First-principles data

According to PET-MAD-S 1.6 (machine-learned potential), CaZn3Al4 (space group P4/mmm) has a G_Hill of 43.69 GPa, a Young's modulus E in the Hill approximation of 108.4 GPa, an elastic constant C11 of 127.2 GPa, an elastic constant C12 of 28.38 GPa, an elastic constant C13 of 50.07 GPa and an elastic constant C33 of 117.4 GPa.

According to PET-MAD-S 1.6+D3(BJ) (machine-learned potential), Cd3ZnSTe3 (space group P3m1) has a G_Hill of 15.94 GPa, a Young's modulus E in the Hill approximation of 42.88 GPa, an elastic constant C11 of 67.81 GPa, an elastic constant C12 of 36.06 GPa, an elastic constant C13 of 31.76 GPa and an elastic constant C33 of 81.88 GPa.

According to PET-OMat-S (machine-learned potential), ScCuSe2 (space group Pnma) has a G_Hill of 30.82 GPa, a Young's modulus E in the Hill approximation of 79.03 GPa, an isotropic Poisson ratio (VRH) of 0.282, a polycrystalline P-wave velocity of 4.393 km s⁻¹, an isotropic aggregate VS of 2.420 km s⁻¹ and a Debye temperature (elastic) of 290.9 K.

According to PET-OMAD-S (machine-learned potential), KBaSeI (space group P4/mmm) has a G_Hill of 12.26 GPa, a Young's modulus E in the Hill approximation of 31.09 GPa, an elastic constant C11 of 48.71 GPa, an elastic constant C12 of 26.09 GPa, an elastic constant C13 of 3.29 GPa and an elastic constant C33 of 43.72 GPa.

According to MACE-MPA-0 (machine-learned potential), RuWO5 (space group Amm2) has a G_Hill of 66.30 GPa, a Young's modulus E in the Hill approximation of 174.9 GPa, an isotropic Poisson ratio (VRH) of 0.319, a polycrystalline P-wave velocity of 6.269 km s⁻¹, an isotropic aggregate VS of 3.229 km s⁻¹ and a Debye temperature (elastic) of 450.9 K.

According to WC, Mg2PdO4 (space group Cmmm) has a G_Hill of 70.65 GPa, a Young's modulus E in the Hill approximation of 174.5 GPa, an isotropic Poisson ratio (VRH) of 0.235, a polycrystalline P-wave velocity of 6.587 km s⁻¹ and an isotropic aggregate VS of 3.877 km s⁻¹.

At the PET-OMat-S (machine-learned potential) level, ZrSn2C3 (space group Imm2) shows a G_Hill of 51.14 GPa, a Young's modulus E in the Hill approximation of 135.2 GPa, an isotropic Poisson ratio (VRH) of 0.322, a polycrystalline P-wave velocity of 5.663 km s⁻¹, an isotropic aggregate VS of 2.904 km s⁻¹ and a Debye temperature (elastic) of 379.3 K.

At the SevenNet-0+D3(BJ) (machine-learned potential) level, Ca4PBiBrCl (space group P2/m) shows a G_Hill of 12.70 GPa, a Young's modulus E in the Hill approximation of 33.75 GPa, a maximum zone-centre vibrational frequency of the computational cell of 297.5 cm-1, an isotropic Poisson ratio (VRH) of 0.329, a polycrystalline P-wave velocity of 3.621 km s⁻¹ and an isotropic aggregate VS of 1.828 km s⁻¹.

At the PET-MAD-S 1.6 (machine-learned potential) level, Cs4Ag2TaNbSe8 (space group F222) shows a G_Hill of 8.47 GPa, a Young's modulus E in the Hill approximation of 21.51 GPa, a maximum zone-centre vibrational frequency of the computational cell of 307.6 cm-1, an E_mix (ref. Cs2AgNbSe4 and Cs2AgTaSe4, both Fddd) of -0.039 meV atom⁻¹, an isotropic Poisson ratio (VRH) of 0.270 and a polycrystalline P-wave velocity of 2.367 km s⁻¹.

According to DFT (PBEsol), CsScMnCl6 (space group P312) has a G_Hill of 6.86 GPa, a Young's modulus E in the Hill approximation of 18.21 GPa, an elastic constant C11 of 32.94 GPa, an elastic constant C12 of 14.64 GPa, an elastic constant C13 of 12.04 GPa and an elastic constant C33 of 20.00 GPa.

At the PET-OMAD-S (machine-learned potential) level, In3Y2SbTe6 (space group Cm) shows a G_Hill of 16.78 GPa, a Young's modulus E in the Hill approximation of 41.90 GPa, a maximum zone-centre vibrational frequency of the computational cell of 168.2 cm-1, an E_mix (ref. InYTe2 and InSbTe2, both R3m) of 13.63 meV atom⁻¹, an isotropic Poisson ratio (VRH) of 0.249 and a polycrystalline P-wave velocity of 2.892 km s⁻¹.

According to PET-MAD-S 1.6 (machine-learned potential), Cs2ZnI3Cl (space group Immm) has a G_Hill of 8.51 GPa, a Young's modulus E in the Hill approximation of 21.48 GPa, an isotropic Poisson ratio (VRH) of 0.262, a polycrystalline P-wave velocity of 2.460 km s⁻¹, an isotropic aggregate VS of 1.397 km s⁻¹ and a Debye temperature (elastic) of 134.5 K.

At the PET-OMAD-S+D3(BJ) (machine-learned potential) level, BeZnTe2 (space group P3m1) shows a G_Hill of 31.15 GPa, a Young's modulus E in the Hill approximation of 79.20 GPa, an elastic constant C11 of 97.80 GPa, an elastic constant C12 of 37.94 GPa, an elastic constant C13 of 30.95 GPa and an elastic constant C33 of 125.3 GPa.

At the SevenNet-l3i5 (machine-learned potential) level, Cd4STeSe2 (space group Pc) shows a G_Hill of 13.09 GPa, a Young's modulus E in the Hill approximation of 35.74 GPa, a maximum zone-centre vibrational frequency of the computational cell of 241.8 cm-1, an E_mix (ref. Cd4SSe3 and Cd4STe3, both Pmn21) of 4.872 meV atom⁻¹, an isotropic Poisson ratio (VRH) of 0.365 and a polycrystalline P-wave velocity of 3.429 km s⁻¹.

At the PET-MAD-S 1.6+D3(BJ) (machine-learned potential) level, Ba2PtSe (space group P4/mmm) shows a G_Hill of 22.79 GPa, a Young's modulus E in the Hill approximation of 57.84 GPa, an elastic constant C11 of 73.01 GPa, an elastic constant C12 of 40.60 GPa, an elastic constant C13 of 13.39 GPa and an elastic constant C33 of 94.86 GPa.

At the DFT (PBEsol) level, In4Se5S (space group Pm) shows a G_Hill of 12.40 GPa, a Young's modulus E in the Hill approximation of 32.41 GPa, an isotropic Poisson ratio (VRH) of 0.306, a polycrystalline P-wave velocity of 2.814 km s⁻¹ and an isotropic aggregate VS of 1.487 km s⁻¹.